PBEsol run on GeSi₇Ti₃W [P2, monoclinic], neutral Vac_{Si} (site 5 of 7), 36-atom simulation cell, with respect to the elemental phases finished: ΔEf = 2.52 eV
vdW-DF run on Cd₃Hg₃SeTe₅ [Pmm2, orthorhombic], neutral Se_{Hg} (site 2 of 3), 24-atom simulation cell, with respect to the elemental phases (remark: doubtful: it includes the strain energy of another functional's geometry) finished: ΔEf = 1.26 eV
LDA run on GaMg₃Zn₈ [Cm, monoclinic], neutral Vac_{Zn} (site 2 of 4), 36-atom simulation cell, with respect to the elemental phases (remark: doubtful: it includes the strain energy of another functional's geometry) finished: ΔEf = 0.46 eV
r2SCAN run on AlPtTi [P6₃/mmc, hexagonal], neutral Vac_{Ti}, 36-atom simulation cell, with respect to the elemental phases finished: ΔEf = 1.89 eV
WC run on AuCr₄GaS₈ [F4̄3m, cubic], neutral Vac_{Cr}, 28-atom simulation cell, with respect to the elemental phases (remark: not the ground state; doubtful: it includes the strain energy of another functional's geometry) finished: ΔEf = 3.35 eV
SCAN+rVV10 run on Al₃CuNi [P3m1, trigonal], neutral Vac_{Ni}, 30-atom simulation cell, with respect to the elemental phases (remark: doubtful: it includes the strain energy of another functional's geometry) finished: ΔEf = 2.44 eV
PET-OMAD-S (machine-learned potential) run on CaIn₃Pd₄Sr₂ [P4̄m2, tetragonal], neutral Vac_{Pd} (site 2 of 3), 30-atom simulation cell, with respect to the elemental phases finished: ΔEf = 0.91 eV
r2SCAN run on AuGa₃Ni₄ [P4/mmm, tetragonal], neutral Vac_{Ni}, 32-atom simulation cell, with respect to the elemental phases finished: ΔEf = 0.34 eV
MACE-MPA-0 (machine-learned potential) run on Al₂CoFe₄ [R3̄m, rhombohedral], neutral Al_{Fe} (next to 4 Al, 3 Co and 7 Fe), 28-atom simulation cell, with respect to the elemental phases finished: ΔEf = 0.03 eV
PBEsol run on LaO₂SbY [I4mm, tetragonal], neutral La_{Y}, 25-atom simulation cell, with respect to the elemental phases finished: ΔEf = 0.07 eV
vdW-DF2 run on ordered Hg₀.₅Zn₀.₅Se₀.₇₅Te₀.₂₅ [P4̄m2, tetragonal], neutral Zn_{Se} (next to 4 Zn), 32-atom simulation cell, with respect to the elemental phases (remark: doubtful: it includes the strain energy of another functional's geometry) finished: ΔEf = 2.81 eV
HSE06 run on Au₄Pd₂Sr [I4/mmm, tetragonal], neutral Vac_{Pd}, 28-atom simulation cell, with respect to the elemental phases (remark: doubtful: it includes the strain energy of another functional's geometry) finished: ΔEf = 1.44 eV
PET-OMat-S (machine-learned potential) run on CrTa₄W [P4/mmm, tetragonal], neutral Vac_{Ta} (next to 1 Cr, 9 Ta and 4 W), 24-atom simulation cell, with respect to the elemental phases finished: ΔEf = 3.93 eV
OFR2 run on ordered Si₀.₅Ge₀.₅ [R3, rhombohedral], neutral Vac_{Ge} (next to 4 Si), Si-rich case, periodic cell with 32 atoms (remark: doubtful: it includes the strain energy of another functional's geometry) finished: ΔEf = 2.00 eV
MACE-MPA-0 (machine-learned potential) run on Cu₄Pd₅ [I4/mmm, tetragonal], neutral Cu_{Pd} (next to 6 Cu and 6 Pd), Cu-rich case, periodic cell with 27 atoms finished: ΔEf = -0.25 eV
HSE06 run on Sn2GeSi [Cm], neutral O interstitial, 24-atom cell, from the pure elements (remark: doubtful: it includes the strain energy of another functional's geometry) finished: ΔEf = -2.05 eV
MS2 run on Al₉Cu₄Ni₂ [P3̄m1, trigonal], neutral Niᵢ, 45-atom simulation cell, with respect to the elemental phases (remark: doubtful: it includes the strain energy of another functional's geometry) finished: ΔEf = -1.06 eV
PBEsol run on Ba₄Pd₃ [I4̄3d, cubic], neutral Vac_{Pd}, Ba-rich case, periodic cell with 28 atoms finished: ΔEf = -0.24 eV
PET-OMat-S (machine-learned potential) run on Ta9VGe6 [Amm2], neutral Ta vacancy (next to 5 Ge, 8 Ta and 2 V), 32-atom cell, from the pure elements finished: ΔEf = 1.74 eV
r2SCAN+D3(BJ) run on AgAu₄Cu₂Sn₅ [P3m1, trigonal], neutral Ag_{Sn} (site 5 of 5), 36-atom simulation cell, with respect to the elemental phases (remark: doubtful) finished: ΔEf = 0.54 eV
PBEsol run on Ba₃Bi₄Sc₂ [C2/m, monoclinic], neutral Vac_{Ba} (3-fold site), 27-atom simulation cell, with respect to the elemental phases (remark: doubtful) finished: ΔEf = 3.42 eV
PBEsol run on ordered Ti₅Ge₁.₅Si₁.₅ [Amm2, orthorhombic], neutral Vac_{Ti} (next to 2 Ge, 3 Si and 10 Ti), 32-atom simulation cell, with respect to the elemental phases finished: ΔEf = 3.55 eV
r2SCAN run on IrPt₇ [Fm3̄m, cubic], neutral Vac_{Pt} (next to 2 Ir and 10 Pt), Ir-rich case, periodic cell with 32 atoms finished: ΔEf = 0.82 eV
r2SCAN run on aluminum niobate (AlNbO₄) [P2/c, monoclinic], neutral Vac_{Al}, 48-atom simulation cell, with respect to the elemental phases finished: ΔEf = 13.41 eV